{"compound": "LiYS2 (10-14)", "space_group": "R-3m", "method": "r²SCAN", "E_surf [J/m^2]": 0.5}
{"compound": "SrCuO2", "space_group": "Cmcm", "method": "HSE", "remark": "with a line 79% as strong at 533 cm⁻¹", "ω of the strongest Raman mode in HSE06 [1/cm]": 560}
{"compound": "Zn2Pt3O8", "space_group": "C2/m", "method": "r²SCAN", "theoretical density [g/cm3]": 9.32, "cohesive energy [eV atom⁻¹]": 4.20}
{"compound": "Sc2Mg3Ti2B12N", "space_group": "R3m", "method": "r²SCAN", "cell volume per atom [Å³/atom]": 10}
{"compound": "Ni17O24", "space_group": "P2/m", "method": "r2SCAN+U", "modulus of rigidity [GPa]": 77, "tensile modulus [GPa]": 193}
{"compound": "TiCo4Be3", "space_group": "Im-3m", "method": "r²SCAN", "theoretical density [g/cm3]": 6.69, "energy relative to competing phases [meV per atom]": 77, "cohesive energy [eV atom⁻¹]": 4.56, "total density of states (TDOS) at EF [per eV per atom]": 0.40}
{"compound": "PbIn8O8 (110)", "space_group": "Fm-3m", "method": "r²SCAN", "E_vac − EF [eV]": 4.6}
{"compound": "NaCaPbInSe4 (100)", "space_group": "Imma", "method": "r²SCAN", "E_surf [J/m^2]": 0.4}
{"compound": "ordered W0.5Mo0.5Se2", "space_group": "P-6m2", "system": "carriers: holes", "method": "PBEsol, with HSE06's band energies", "hole mobility along the highest-mobility axis (full matrix elements) [cm²/(V s)]": 480, "μh (basal plane) [cm²/(V s)]": 480, "mobility of holes in the c direction for tetragonal, trigonal or hexagonal symmetry [cm²/(V s)]": 190, "hole weighted mobility μw (mobility × DOS mass^(3/2)) [cm²/(V s)]": 250, "τm (holes) [fs]": 160, "magnitude of the thermoelectric power α for hole doping of 10¹⁸ cm⁻³ within that model [μV/K]": 410}
{"compound": "Zn8Zr7TiN16", "space_group": "Pm", "method": "r²SCAN", "formation energy [eV atom⁻¹]": -1.1}
{"compound": "Ba3P", "space_group": "P63/mcm", "method": "r2SCAN+rVV10", "degree of current spin polarization (negative when minority-spin dominated) [%]": -49, "rms Fermi velocity [10⁵ m/s]": 2.64, "smallest principal plasma frequency [eV]": 0.91, "ρ × λ [10⁻¹⁶ Ω m²]": 54.4, "best-axis resistivity scaling figure of merit ρ0 × λ [10⁻¹⁶ Ω m²]": 41.4, "product of bulk resistivity and mean free path along the least favourable axis [10⁻¹⁶ Ω m²]": 147.9}
{"compound": "ScHfInN", "space_group": "P-6m2", "method": "GGA-PBEsol", "intrinsic (phonon-limited) resistivity along the easy transport direction at 300 K [μΩ-cm]": 8.49, "ratio of the resistivity along the least conductive direction to that along the most conductive": 11.86, "phonon contribution to the electrical resistivity at 77 K (Ziman formula) [μΩ-cm]": 1.60, "relative temperature coefficient of the electron-phonon resistivity, d(ln ρ)/dT, at 300 K [% per K]": 0.401, "τ_Drude(300 K) [fs]": 26.4, "PBEsol plasma energy [eV]": 3.90}